Simulation summary

When Al1 As1 B5 P5 in P3m1, No. 156 is calculated with HSE, the calculated minimum direct band gap is 2.002 eV.

We ran DD-r²SCANH on Bi2 S2 Se1 in R-3m, No. 166 and found that its calculated minimum direct band gap is 1.371 eV.